Simulation summary

Calculations on the recoil ejection of Si from the surface of pristine Si(100) in the p(2×2) asymmetric-dimer structure (kick along the outward normal to the Si atom, which has 4 Si-Si bonds to the surface and lies 1.46 Å below the highest atom, 1.18 nm² cell at 0 K, one trajectory after a recoil of 10.49 eV) with r2SCAN molecular dynamics yield a restoring force on the silicon atom at t = 58.78 fs of 1.76 eV/Å, a restoring force on the silicon atom at t = 72.53 fs of 1.36 eV/Å, a restoring force on the silicon atom at t = 89.35 fs of 0.88 eV/Å and a restoring force on the silicon atom at t = 109.74 fs of 0.40 eV/Å.